{"formula": "amorphous SiO2 surface with an OH density of 4.1 nm⁻²", "case": "reaction O-[C4H12NSi]* + Ru(dmpd)2 → O-Ru(dmpd)* + [C4H12NSi]dmpd (Ru(dmpd)2 = bis(2,4-dimethylpentadienyl)ruthenium) at a full inhibitor layer of bis(dimethylamino)dimethylsilane (bound by SiMe2(NMe2)2 + H* → SiC4H12N* + C2H7N; 2.1 per nm²), 1.45 nm² cell, gas at 10 Pa", "xc": "transition-state theory on rev-vdW-DF2//r²SCAN+rVV10", "remark": "not checked against measurements; a higher saddle may lie on the way; a spectator ligand has slipped on or left its metal; one patch of a glass that a learned potential made; the slab has a lower form; with estimated vibrations", "common logarithm of the net per-site reaction rate in s⁻¹ at 150 °C, competition from other reactions ignored": -48.6, "common logarithm of the net per-site reaction rate in s⁻¹ at 250 °C, competition from other reactions ignored": -39.6, "common logarithm of the net per-site reaction rate in s⁻¹ at 350 °C, competition from other reactions ignored": -33.5}